First-principles data

Compound; Space group; Method; Result; experiment
Hf5Sn2B8; P-6m2; DFT-r2SCAN; mean atomic volume 12.5 Å³ per atom; -
MgB4; C2/m; r2SCAN+rVV10; heat of formation -0.16 eV/atom; MgB4 (Pnma): formation enthalpy = -25.1 kcal/mol, or -0.218 eV/atom (298 K, high-temperature equilibrium)